Calculations on initially bare Mo(110), after adsorbing 10.7 N per nm² (0.84 nm² cell) with RPBE//r²SCAN+rVV10 (remark: a rebuilt layer, which a real surface needn't reach; r2SCAN+rVV10 missed its lab check on level shifts) yield a work function Φ of 4.22 eV and a modification-induced work function change, ΔΦ of -0.16 eV.

Calculations on one layer of pseudomorphic Rh on Ir(111) with r²SCAN+rVV10 (remark: the added element's arrangement is assumed) yield a first moment of the d-projected DOS of top-layer Rh, relative to the Fermi level of -1.93 eV.

With binary-encounter-Bethe (BEB) theory on Hartree-Fock orbitals with an ωB97M-V threshold, we obtain for gaseous MoOCl(OiPr) (name: chloro(isopropoxo)oxomolybdenum) (remark: not checked against measurements; Hartree-Fock's electronic state may differ from DFT's) a Maxwellian-averaged ionization rate coefficient at an electron temperature of 2 eV of 2.6e-16 m³/s, a Maxwellian-averaged ionization rate coefficient at an electron temperature of 3 eV of 2.3e-15 m³/s, a Maxwellian-averaged ionization rate coefficient at an electron temperature of 5 eV of 1.8e-14 m³/s and a Maxwellian-averaged ionization rate coefficient at an electron temperature of 10 eV of 1e-13 m³/s.

With r²SCAN+rVV10, we obtain for the removal of one surface atom as RuOF4(g) on 0.25 ML O(hcp)-(2×2)/Ru(0001) + 23.8 F(ads) per nm² (1.01 nm² surface cell) (remark: not checked against measurements; a rebuilt layer, which a real surface needn't reach; an upper bound) a removal energy of the most easily removed site found, with surface species providing any ligands of 4.01 eV.

With LAK on r²SCAN geometries, we obtain for an In atom (bonded to 6 O; 3.32 Å from the defect) at an O vacancy (charge +2; the missing O was bonded to 2 In and 1 Ga; nearest metals In at 2.4 Å, Ga at 2.6 Å, Ga at 2.8 Å, In at 3.0 Å and Ga at 3.2 Å) in amorphous In-Ga-Zn-O (In:Ga:Zn = 1:2:1) (remark: such values missed their lab check, which had only other elements; a learned potential made the glass) a ¹¹⁵In quadrupolar coupling constant C_Q of -231 MHz.

Calculations on the gas-phase reaction SiCl3(OiPr) → SiCl3 + OiPr with CCSD(T)//PBE0-D3(BJ) (remark: not checked against measurements) yield a bond dissociation enthalpy (BDE) at 298 K of 506.5 kJ/mol.

With ωB97X-D3(BJ), we obtain for gaseous Al(allyl)⁺ (doublet, rearranged, cation of: (allyl)aluminium) a zero-point energy E_ZP of 1.862 eV.

With r²SCAN-D4//ωB97X-D3(BJ), we obtain for the gas-phase ligand exchange Ir(acac)(CO)2 + AlH3 → IrH(CO)2 + AlH2(acac) (acac: acetylacetonate) (remark: not checked against measurements; part of the path wasn't followed, so the barrier may be higher) a relative enthalpy ΔH of the singlet TS in step 2 of 2 at 298 K (separated reactants as zero) of -134.1 kJ/mol.